Calculated properties

[HSE06-D3(BJ)//r2SCAN+rVV10] amorphous MoO3 surface bearing 4.1 OH groups per square nanometer, a model of the native oxide on Mo metal, MoF6 adsorbed, supercell area of 1.46 nm² (remark: not checked against measurements; one patch of a glass that a learned potential made): adsorption energy for molecular (undissociated) adsorption, negative if favorable = -0.03 eV
[HSE06 (relaxed in HSE06)] Cl on O's site in amorphous In-Zn oxide (In:Zn = 1:1), at an O site originally bonded to Zn at 1.93 Å, In at 2.11 Å, In at 2.13 Å, In at 2.62 Å, Fermi level at the conduction band minimum, against ½Cl2 and ½O2 (remark: a learned potential made the glass; not checked against measurements; one site in one model; in a larger cell the conduction band may take its electrons; includes a lasting rearrangement of the glass): formation energy at charge -1 = 2.82 eV
[RPBE//r2SCAN+rVV10] (10-14) surface of CoCl2, reaction Co* + 2 Cl* + en(g) → Co vacancy + CoCl2(en)(g) (en = ethylenediamine) at a top Co atom (originally bonded to 5 Cl), cell area 1.49 nm² (remark: not checked against measurements): ΔE_rxn per atom removed (overall reaction) = -0.60 eV
[PBE0-D3(BJ)//ωB97X-D3(BJ)] the gas-phase ion-pair formation e⁻ + Mg(thd) → Mg⁺ + thd⁻ + e⁻, thd: 2,2,6,6-tetramethyl-3,5-heptanedionato (remark: not checked against measurements): minimum energy thermochemically required for the reaction at 0 K = 8.23 eV
[r2SCAN on HSE06 geometries] low quartz (SiO2), Sb_Si defect, charge 0, spin 1/2, about C1 symmetry, nucleus: Si with 4 O at 1.61 to 1.62 Å, 3.34 Å from the atom with the most spin: ∫(ρ↑ − ρ↓) dV over the atom's Voronoi cell = 0.003 electrons
[r2SCAN meta-GGA] monoclinic HfZrO4 [Pc, monoclinic], Mg_Hf defect, total magnetic moment 0 μB for q = 0 and 1 μB for q = -1 (remark: the same atoms are lower as another defect; one charge is never the lowest (negative U); from an extrapolated curve; such values missed their lab check): Franck–Condon relaxation energy in charge state 0 after a vertical transition from charge state -1 = 1.96 eV, Franck–Condon relaxation energy in charge state -1 after a vertical transition from charge state 0 = 4.00 eV
[HSE06 on r2SCAN+rVV10 geometries] w-Al0.875La0.125N with a 180° domain wall on (11-20), {11-20} inversion domain boundary, 240 sites, one random draw of the alloy disorder (remark: not checked against measurements): DW energy = 252 mJ/m², mean domain-wall motion barrier (rigid planar wall, one step) = 255 mJ/m²
[r2SCAN meta-GGA] 4H-SiC, Pd_Si defect, at the h site of Si, total magnetic moment 1 μ_B for q = +1 and 2 μ_B for q = 0 (remark: from an extrapolated curve; such barriers missed their lab check, and real ones can be far lower): classical barrier for hole capture at charge state 0 (configuration-coordinate diagram) = 0.23 eV
[r2SCAN+rVV10] a free-standing (100) film of 6 cation layers cut from polar orthorhombic (Pca21) HfO2, polar axis c, with 1 × (O replaced by 2 Cl) on each face per 25 Å² cell (remark: not checked against measurements; the k-mesh can miss a band edge): EA (bulk band edge, mean of both faces) = 3.64 eV
[r2SCAN+rVV10] SiH3(NMe2) adsorbed on fluorinated anatase TiO2(101), with 5.2 terminal F and 5.2 bridging F per nm², molecular adsorption, coverage 0.86 nm⁻² (remark: not checked against measurements; the gap nearly closes, so it's sensitive to the cell and method): adsorption energy (negative if bound) = -0.63 eV
[HSE06 hybrid DFT] InP, Vac_P-Vac_In pair, charge +1, spin 1/2, about Cs symmetry, nucleus: In with 4 P at 2.56 Å, 4.8 Å from the atom with the most spin: ∫(ρ↑ − ρ↓) dV over the atom's Voronoi cell = -0.001 electrons, site-projected net spin of s character (PAW sphere) = -0.001 electrons, N_p↑ − N_p↓ in the atom's PAW sphere = -0.002 electrons, integrated d spin density inside the atomic PAW sphere = 0.001 electrons
[r2SCAN meta-GGA] diamond cubic Si [Fd-3m], interstitial O next to interstitial O, charge 0, Cs symmetry, local vibrational mode: the 2nd highest of 4, an asymmetric Si-O-Si stretch: change in harmonic vibrational wavenumber when oxygen-18 replaces both oxygen-16 atoms of the defect = -44.7 cm-1
[r2SCAN meta-GGA] In-Ga-O in the amorphous phase (In:Ga at. ratio 1:2), O atom (bonded to 1 In and 3 Ga; 2.71 Å from the defect) at an O vacancy holding one H (charge +1; as H on metal; the missing O was bonded to 1 In and 3 Ga; nearest metals Ga at 2.1 Å, Ga at 2.1 Å, In at 2.2 Å, Ga at 2.4 Å and Ga at 3.2 Å) (remark: not checked against measurements; a learned potential made the glass; without the cell's charged background, about 0.2 eV higher per unit of positive charge; with the core hole its sign may differ): O 1s binding energy shift without final-state effects, relative to the O average in the defect-free film = 0.09 eV, initial-state ΔBE(O 1s) vs. the same atom without the defect = 0.17 eV
[r2SCAN ΔSCF on r2SCAN+rVV10 geometries] clean Ru(0001) surface, W atom (in Cl3W; bonded to 3 Cl, and to 3 Ru of the surface) of reacted WCl5 (split into Cl3W (on Ru) and 2 × Cl (on Ru)), 0.99 nm⁻² coverage (remark: not checked against measurements; other products may be lower; less sure for a transition metal in a compound): ΔE_B(W 4f7/2) relative to W bound to 6 F in WF6(g), with the adsorbate-free work function φ added to the Fermi-referenced E_B = -8.76 eV, initial-state (IS) shift of the W 4f7/2 core-electron binding energy from that of W attached to 6 F in gaseous WF6, corrected by adding the adsorbate-free surface's work function = -4.31 eV, W 4f7/2 binding-energy shift due to final-state effects, relative to tungsten bonded to 6 fluorine atoms in gaseous WF6, after adding the work function of the surface without adsorbates = -4.45 eV
[a collision-limit estimate on r2SCAN-D4//PBE0-D3(BJ)] gas-phase reaction [AlMe2(SMe)]2 → 2 AlMe2(SMe) (remark: not checked against measurements): upper bound on log10(k∞/s⁻¹) at 200 °C = 1.6, upper bound on log10(k∞/s⁻¹) at 300 °C = 5.0, upper bound on log10(k∞/s⁻¹) at 400 °C = 7.3
[r2SCAN meta-GGA] interstitial H in amorphous InGaZnO4 of low density (5.24 g/cm³), charge -1, with H bonded to Zn at 1.71 Å, Zn at 1.75 Å, and 2.88 Å from the nearest O (remark: a learned potential made the glass; this method's wavenumbers just missed their lab check): highest-frequency H vibrational mode (harmonic) = 1396 cm-1, q_Bader(H) = -0.44 e
[B3LYP-D4/C-PCM] second transition state in the aqueous cleavage of the Si-Si bond of Si(SiH3)(SnH3)(OH)-SiH3 (a cluster model of SiGeSn) by F⁻, 3 further explicit waters, etchant at 1 mol/L, associative path; at this point: Si-Si breaks: d(Si–Si) for the bond to the leaving group = 3.556 angstrom, imaginary frequency (absolute value) = 55 cm-1
[r2SCAN with a full core hole] amorphous form of Ga2O3, O atom (neighbours Ga at 1.85 Å (which has 5 O), Ga at 1.87 Å (4 O), Ga at 1.92 Å (5 O)), undefected host, quenched structure no. 3, broadening width 1 eV, energies corrected to reproduce the experimental peak in ZnO (remark: not checked against measurements; a learned potential made the glass): X-ray absorption cross-section σ at O K-edge peak 1 of 3 = 1.37 Mb, O K-edge XANES peak height (absolute cross section, 2nd of 3 peaks) = 0.61 Mb, σ_peak (O K-edge XAS, peak 3 of 3) = 0.65 Mb
[DFT (PBEsol)] rocksalt NbC, crystal structure from r2SCAN: ρλ at constant λ = 7.18 ×10⁻¹⁶ Ω m²
[r2SCAN meta-GGA] bcc Mo Σ3 (111)[1-10] symmetric tilt grain boundary containing Ni solute, 1 solute atom per 0.69 nm² (remark: only its sign was checked against measurements): ΔW_sep per solute atom (Rice-Wang), as-cleaved solute site, negative for embrittlement = 0.41 eV, work of separation with solute minus that without, per area (solute not moved to another surface site after cleavage) = 0.10 J/m^2
[rev-vdW-DF2//r2SCAN+rVV10] bare C54-TiSi2(001), reaction HfCp2Cl2 → Hf(C5H5)2Cl* + Cl* (HfCp2Cl2 = dichlorobis(cyclopentadienyl)hafnium), 1.57 nm² cell (remark: r2SCAN+rVV10 missed its lab check on barriers; the adsorbed molecule has a nearly broken bond; the slab has a lower form): barrier height measured from the adsorbed state = 0.55 eV
[CCSD(T)//PBE0-D3(BJ)] gas-phase reaction SiCl(NH2)3 → SiCl(NH2)2 + NH2 (remark: not checked against measurements): bond dissociation enthalpy at 298 K = 466.8 kJ mol⁻¹
[r2SCAN+rVV10] (Mg, Si)-codoped w-GaN with Mg on 8.33% and Si on 8.33% of cation sites, (0001)-oriented film at 0% biaxial strain, single Ga40Mg4Si4N48 special quasirandom structure: cell volume per cation = 22.44 Å3, c/a = 1.628, average internal parameter u = 0.3772, average in-plane stress (positive = tensile, negative = compressive) = 0.0 GPa
[r2SCAN+rVV10//rev-vdW-DF2] dissociation of adsorbed CH3C(O)O into adsorbed CH3CO and O on Cu(111) (remark: the same calculation in rev-vdW-DF2 missed its lab check): forward barrier E_a,fwd, referenced to the adsorbed reactant = 1.77 eV